First-principles data

r2SCAN+D3(BJ) gives WMo4S4Se6 (space group Cm) a formation energy of -0.85 eV/atom.
DFT (LDA) predicts that triclinic Pb$_{3}$TeSeBr$_{2}$ (space group P$\bar{1}$) (remark: doubtful: it includes the strain energy of another functional's geometry) has a formation energy of -0.75 eV/atom.
DFT (PBEsol) predicts that orthorhombic Mo$_{9}$NbTa$_{2}$ (space group Immm) has a formation energy of -0.11 eV/atom.
DFT (PBEsol) predicts that cubic MoGe (space group P2$_{1}$3) has a formation energy of -0.20 eV/atom.
PET-OMAD-S (machine-learned potential) gives monoclinic NbTaP$_{2}$ (space group C2) a formation energy of -1.07 eV/atom.
hybrid DFT (HSE06) predicts that monoclinic InAlPt$_{3}$Pd$_{3}$ (space group C2/m) has a formation energy of -0.65 eV/atom.
r2SCAN+SOC gives Sc5In4Ga (space group P4/mmm) (remark: doubtful: it includes the strain energy of another functional's geometry) a formation energy of -0.57 eV/atom.
hybrid DFT (HSE06) predicts that monoclinic Zn$_{2}$Ca$_{3}$Ge$_{4}$ (space group C2/m) (remark: doubtful: it includes the strain energy of another functional's geometry) has a formation energy of -0.50 eV/atom.
MACE-MPA-0 (machine-learned potential) predicts that Sc3Cu2AgSe6 (space group P-31m) has a formation energy of -1.05 eV/atom.
MACE-MPA-0 (machine-learned potential) gives orthorhombic CuSc$_{3}$ (space group Pnma) a formation energy of -0.12 eV/atom.
PET-MAD-S 1.6 (machine-learned potential) gives monoclinic Sn$_{2}$Se$_{3}$Te (space group Pm) (remark: doubtful: it includes the strain energy of another functional's geometry) a formation energy of -0.32 eV/atom.
SevenNet-l3i5 (machine-learned potential) predicts that rhombohedral CuK$_{4}$RbSb$_{2}$ (space group R$\bar{3}$m) has a formation energy of -0.38 eV/atom.
DFT (PBEsol) gives monoclinic Cu$_{5}$PtNi$_{5}$W (space group Cm) a formation energy of -0.04 eV/atom.
DFT (r2SCAN) gives Zr2TiRuN4 (space group P21/m) a formation energy of -1.36 eV/atom.
DFT (r2SCAN) gives orthorhombic Sn$_{2}$SrSe$_{3}$ (space group Pmc2$_{1}$) a formation energy of -0.99 eV/atom.
r2SCAN+SOC predicts that orthorhombic Sn$_{2}$AuAg$_{5}$ (space group Amm2) (remark: doubtful: it includes the strain energy of another functional's geometry) has a formation energy of 0.07 eV/atom.